Computed values

At the PBEsol level, the (100) surface of Cd3STe2 in I-4m2 (9.1 Å film) shows an electron affinity of 4.3 eV. At the WC level, Al4 Pd1 Zn1(100) in I422 (film 6.2 angstroms in thickness) (remark: doubtful) shows a density of states within about 0.2 eV of the Fermi level of 0.481 states/eV per atom.